Calculated properties

r2SCAN+rVV10 predicts that C28H36S2 [P-1, #2] has an electron mass (at 3° from a) of 1.2 m_e, an electron mass (at 20° from c) of 11 m_e and an electron mass (at 11° from the normal to the ac plane) of 20 m_e. DFT (r2SCAN) gives Ba2Ga2Ge2P [C2/m, #12] a field gradient Vzz (Ba) of 11.1 ×10²¹ V/m², a field gradient's asymmetry (Ba) of 0.07, a quadrupole coupling size (Ba) of 63.4 MHz, a highest NQR line (Ba) of 31.7 MHz, a field gradient Vzz (Ga) of -4.41 ×10²¹ V/m² and a field gradient's asymmetry (Ga) of 0.87. DFT (r2SCAN) gives ThOsSi3 [I4mm] a mean Bader charge (Th) of 1.87 e, a mean Bader charge (Os) of -2.09 e and a mean Bader charge (Si) of 0.08 e. DFT (r2SCAN) predicts that AgCrF7 [Pnma, #62] has a nearest neighbours (Cr–F) of 1.70 Å and a nearest neighbours (Ag–F) of 2.02 Å. DFT (r2SCAN) gives MgZr2Rh2 [P4/mbm, #127] a formation energy of -0.67 eV per atom. DFT (r2SCAN) gives Na4(AsO4)(OH) [Pnma, #62] an energy above hull of 0.0 meV/atom, a cohesive energy of 3.91 eV/atom and a density of 3.05 g/cm³. DFT (r2SCAN) predicts that HgPdIr2O6 [Cmmm, #65] has a reflectance (450 nm) of 36 %, a reflectance (550 nm) of 38 %, a reflectance (633 nm) of 32 % and a reflectance (650 nm) of 30 %. DFT (r2SCAN) predicts that MgPd2Ag [P4/mmm, #123] has a mean Bader basin volume (Mg) of 5.6 Å³, a mean Bader basin volume (Pd) of 20.1 Å³ and a mean Bader basin volume (Ag) of 17.5 Å³.